orthorhombic Ca5Ge2MgO2 in No. 44 by r2SCAN -> ΔHf -1.6 eV/atom